First-principles data

Calculations on B₂KO₅TlZn (space group P1̄) with r2SCAN yield a net magnetization of 0.00 μ_B/atom. With r²SCAN+rVV10, we obtain for Br₄CaK₂ (space group Pbam) a net magnetization of 0.00 μ_B/atom. With r2SCAN, we obtain for S₉V₅ (space group P3̄m1) a net magnetization of 0.50 μ_B/atom. Calculations on Al₈FeMo₇O₂₄ (space group Cm) with r²SCAN+U (remark: the magnetic order is undecided) yield a net magnetization of 0.20 μ_B/atom. Calculations on Bi₂OS₂ (space group P4/nmm) with rev-vdW-DF2 yield a net magnetization of 0.00 μ_B/atom. With r2SCAN, we obtain for RbLiCuPO4 (space group P32) a net magnetization of 0.00 μ_B/atom. Calculations on HfN₄RbRe (space group R3̄m) with r²SCAN+rVV10 yield a net magnetization of 0.00 μ_B/atom. With HSEsol, we obtain for stannite Ag₂CdGeSe₄ a net magnetization of 0.00 μ_B/atom. With r²SCAN+rVV10, we obtain for Cu₂MgSSiTe₃ (space group Cm) a net magnetization of 0.00 μ_B/atom. With r2SCAN, we obtain for cubic antiperovskite FLi₃Se a net magnetization of 0.00 μ_B/atom. With BEEF-vdW, we obtain for Ag₂Ca₃ (space group R3̄) a net magnetization of 0.00 μ_B/atom. With r2SCAN, we obtain for K₃S₃Ti (space group Cmce) a net magnetization of 0.00 μ_B/atom. Calculations on InAl3P4 (space group P-43m) with r²SCANh yield a net magnetization of 0.00 μ_B/atom. With r2SCAN, we obtain for AlN₄₀Ti₃₆ (space group P4̄) a net magnetization of 0.00 μ_B/atom. Calculations on AuNb₃O₂₈Y₁₂ (space group P2) with HSE06 yield a net magnetization of 0.00 μ_B/atom. Calculations on B₄Fe₄Ga (space group P4̄m2) with r2SCAN yield a net magnetization of 0.83 μ_B/atom.